First-principles data

interstitial O at the Σ9 (221)[1-10] symmetric tilt grain boundary in CsCl-type RuAl, one solute atom per 0.80 nm²
functional: RPBE
remark: not checked against measurements
segregation energy from an interstitial site in bulk RuAl (negative if bound) (most stable site): -1.28 eV